## K3AgO (Pm-3m, cubic)
DFT-HSE06 results
calculated least direct gap: 1.49 eV

## Sr2FeNbO6 (Cmmm)
r²SCAN+U results
magnetic moment: 0.00 μB per atom